DFT results

* NaLaSn2O6 (space group P4/mmm): r²SCAN formation energy -2.36 eV per atom
* CaF₆InV (space group P312): BLYP (remark: doubtful: it includes the strain energy of another functional's geometry) formation energy -3.21 eV per atom
* C₁₂H₁₆ZnN₂S₈ (space group C2/m): PET-OMAD-S+D3(BJ) (machine-learned potential) formation energy -0.04 eV per atom
* Ge3Sn4 (space group P-3m1): LAK (remark: doubtful: it includes the strain energy of another functional's geometry) formation energy 0.42 eV per atom
* Al₄CoNbNi₂ (space group P4/mmm): GGA-PBEsol formation energy -0.44 eV per atom
* BaO₆SbScSr (space group R3): LAK formation energy -3.03 eV per atom
* As₆Hg₄NPSn₄ (space group P1): SevenNet-0+D3(BJ) (machine-learned potential) formation energy 0.12 eV per atom
* F₅ScSn (space group Immm): WC (remark: doubtful: it includes the strain energy of another functional's geometry) formation energy -3.16 eV per atom
* Cs₂La₂OSe₃ (space group P3m1): SevenNet-l3i5 (machine-learned potential) formation energy -1.92 eV per atom
* Ag₄CO₆Si (space group Pm): r²SCAN formation energy -1.17 eV per atom
* RhFe7 (space group Fm-3m): r2SCAN+rVV10 formation energy 0.06 eV per atom
* Ca₂NbO₄ (space group I4/mmm): SevenNet-0 (machine-learned potential) formation energy -2.74 eV per atom
* SrMg4Ag5 (space group P4/mmm): r²SCAN formation energy -0.17 eV per atom
* Ta4MgC2As (space group P-6m2): GGA-PBEsol formation energy -0.49 eV per atom
* EuHg (space group Pm-3m), started as CsCl type: mBEEF (remark: doubtful: it includes the strain energy of another functional's geometry) formation energy -0.64 eV per atom
* CoPdPt₂Si₄ (space group Pm): SevenNet-l3i5 (machine-learned potential) formation energy -0.61 eV per atom